r2SCAN+rVV10 gives K6I5Br [C2/m] a Br-site Vzz of 0.21 ×10²¹ V/m², a Br quadrupolar asymmetry parameter ηQ of 0.33, a magnitude of e²qQ/h at the Br site of 1.55 MHz and a highest Br NQR frequency of 0.792 MHz. r²SCAN gives Rb3NaIrO6 [R-3c] a distance to the convex hull of 22 meV/atom, an E_coh of 3.77 eV per atom, a ρ_calc of 4.90 g/cm3 and a formation energy with SOC of -1.283 eV per atom. r2SCAN shifted to the HSE06 gap gives K2BaBe2H8 [R-3m] a RI (long-wavelength limit) of 1.74, a high-frequency relative permittivity of 3.01, a n(589 nm) of 1.77, an optical anisotropy Δn in the long-wavelength limit of 0.010, a birefringence at 589 nm of 0.013 and a reciprocal dispersive power of 27. r²SCAN predicts that MgCo6P4 [P-6m2] (remark: metallic, and in good metals electrons carry most of the heat) has an electronic thermal conductivity κe at 300 K estimated using the Wiedemann-Franz law of 12 W/m-K, a K/G of 2.12, a compressional wave velocity of 7.16 km s⁻¹, a transverse wave speed cT of 3.85 km s⁻¹, an average elastic wave velocity vm of 4.30 km s⁻¹, a TD of 573 K and a κL,min of 1.7 W/m-K.